First-principles data

With r2SCAN+rVV10, we obtain for WMo3Te8 [Pmm2, #25] a volume of 25.8 Å³ per atom.

With PBE+D3(BJ), we obtain for Sb2Te3 [R-3m, #166] (biaxially strained by -1.5% in the (0001) plane) a strain normal to the (0001) plane of 1.653 %.

With GGA-PBEsol, we obtain for CoSe [P63/mmc] (+1% uniaxial strain along [0001]) (remark: doubtful) a mean Fermi velocity of 3.161 10⁵ m/s.

With MACE-MPA-0 (machine-learned potential), we obtain for La2BiNiO6 [P4/mmm, #123] (remark: without LO-TO splitting) a top optical phonon of 674 cm⁻¹.

Calculations on CsSrI3 [Cm, #8] with LDA yield a mean electron mass of 0.29 electron masses.

With r²SCAN, we obtain for VO2 [Pnnm, #58] (in the unit cell of MnO2) a density of states within about 0.2 eV of the Fermi level of 0.687 states/eV per atom and a largest spin moment on one atom of 0.689 μB.

Calculations on ScGe2SbTe5 [P3m1, #156] with revTPSS yield a calculated band gap of 0.46 eV.

Calculations on Pt3NiSi4 [Pm, #6] (biaxially strained by +2% in the (001) plane) with GGA-PBE yield a density of states within about 0.2 eV of the Fermi level of 0.262 states/eV per atom, an energy relative to the unstrained cell of 8.697 meV/atom and a mean in-plane stress, positive in tension of 4.744 GPa.

Calculations on Zn2SnGeO6 [R3, #146] (biaxially strained by +1% in the (0001) plane) with optB88-vdW yield a calculated band gap of 1.52 eV.

With PBE0@PBE, we obtain for Ga2AlPAs2 [I-4m2, #119] (ε_[100] = +1.5%, uniaxial) a calculated band gap of 2.59 eV.

Calculations on MoCrC2 [P6_3/mmc, #194] (+1% (0001) biaxial strain, out-of-plane dimension fixed) with GGA-PBEsol yield a mean distance to the nearest neighbour of 2.088 Å, a shortest distance from C to its first shell of neighbours of 2.052 Å and a longest distance from C to its first shell of neighbours of 2.196 Å.

With HSE, we obtain for body-centered tetragonal ZnO a calculated band gap of 2.56 eV. Experimentally, ZnO (P63mc) has a band gap of 3.2 eV (bulk).

Calculations on CaIn [Pm-3m, #221] with GGA-PBE yield a bulk modulus of 34 GPa.

With rSCAN, we obtain for NbTa2C3 [P-3m1, #164] a density of states within about 0.4 eV of the Fermi level of 0.319 states/eV per atom.

With r2SCAN+D3(BJ)-ATM, we obtain for InGaAl2N4 [I-4] a lowest optical phonon at the zone centre (negative if imaginary) of 182.6 cm⁻¹, a mean electronic relative permittivity of 5.169, a long-wavelength refractive index (mean over directions) of 2.274 and a birefringence (extraordinary less ordinary index) of -0.016.

With r²SCAN, we obtain for In3GaTe3Se [Immm] (+2.4% uniaxial strain along [100]) (remark: doubtful) an energy relative to the unstrained cell of 3.862 meV/atom.

Calculations on MnSe [I-4m2, #119] (biaxially strained by +2% in the (110) plane) with SCAN yield a largest spin moment on one atom of 4.184 μB.

Calculations on Au2HgPb [P-6m2, #187] (P = 0.5 GPa) with GGA-PBE yield a density of states within about 0.4 eV of the Fermi level of 0.356 states/eV per atom.

With GGA-PBE, we obtain for C3Si2 [R3m, #160] (biaxially strained by -2% in the (11-20) plane) a calculated band gap of 0.18 eV.

With SevenNet-0 (machine-learned potential), we obtain for HfNbN2 [P-6m2, #187] (ε_[11-20] = -1%, uniaxial) an energy relative to the unstrained cell of 0.729 meV/atom and a uniaxial stress, positive in tension of -2.038 GPa.

With GGA-PBEsol, we obtain for FePd3Cu3Al [P-4m2] a density of states within about 0.2 eV of the Fermi level of 0.602 states/eV per atom, a spin polarisation near the Fermi level of -61.36 % and a largest spin moment on one atom of 3.077 μB.

Calculations on Ru5Pt [P-6m2, #187] (biaxially strained by +1.5% in the (0001) plane) with GGA-PBE yield a volume of 14.4 Å³ per atom.

With GGA-PBEsol, we obtain for Co3Ni2Cu3Al8 [Pmm2] (at 5 GPa) a net moment of 0.04 μB per atom.

With GGA-PBE, we obtain for Zr3VB4 [Pm, #6] a volume of 12.5 Å³ per atom.